First-principles data

| formula | method | remark | barrier height ΦBn [eV] | barrier height ΦBp [eV] |
|---|---|---|---|---|
| Au(111) (Fm-3m) on top of ZnSiN2(010) (Pna2_1), coincidence cell 2 | r²SCAN+rVV10 with HSE06 band edges | this method failed a lab check: a barrier's change between two metals on one substrate | 2.62 | 2.26 |